Computed values

Formula & Symmetry & Case & Functional & Remark & Result \\
\hline
(100)-oriented InRh3Mg2 surface & Cmmm & 11.0 Å film & r2SCAN & - & average nearest-neighbour interatomic distance 2.674 Å; vertical distance between the film's topmost and bottommost nuclei 9.068 Å; shortest nearest-neighbor distance 2.625 Å \\
WTi5 & Cmmm & - & r2SCAN & - & formation energy from the elements 0.04 eV atom⁻¹ \\
Ca3Ag2Zn7 & C2/m & - & HSE12s & - & DOS within ~0.4 eV of EF 0.386 states/eV per atom \\
(010)-oriented Pd4PtMg surface & Cmmm & 17.4 Å film & r²SCAN+SOC & doubtful: it includes the strain energy of another functional's geometry & surface energy σ 1.66 J/m^2 \\
NiAs-type MgTe & P63/mmc & Rh substituting for Mg, 1 in 18 & HSE06 & doubtful: it includes the strain energy of another functional's geometry & ΔE_sub 1.96 eV \\
GaTi2N MAX phase & - & Zr dopant on a Ti site (ZrTi), 1 in 16 & LDA & doubtful: it includes the strain energy of another functional's geometry & ΔE_sub 0.49 eV \\
Ga5AlTi9 & Cm & - & N12 & - & DOS within ~0.4 eV of EF 1.001 states/eV per atom; maximum site-projected spin moment 0.005 Bohr magnetons \\
In3Mg5Sr2 & P-4m2 & neutral In on the Mg site (InMg) (site 4 of 4), 30-atom cell, from the pure elements & HSE06 & doubtful: it includes the strain energy of another functional's geometry & formation energy E_f -0.82 eV \\
NiOsAl4B4 & P4/m & - & RPA@r²SCAN & - & formation energy from the elements -0.21 eV atom⁻¹ \\
V2TiTaSi2 & P4mm & - & r2SCAN & - & DOS within ~0.4 eV of EF 0.455 states/eV per atom \\
stannite HgCu2SiTe4 & I-42m & Zn dopant on a Si site (ZnSi), 1 in 4 & TM & doubtful: it includes the strain energy of another functional's geometry & ΔE_sub -0.04 eV \\
Zr3Hf2InN4 & C2/m & - & r2SCAN & - & crystallographic density Dx 9.146 g cm⁻³; average nearest-neighbour interatomic distance 2.243 Å; unit-cell edge length b 3.276 Å; c lattice constant 6.596 Å; β angle of the conventional unit cell 104.1 degrees; average distance from Zr to its 3 nearest neighbors 2.308 Å \\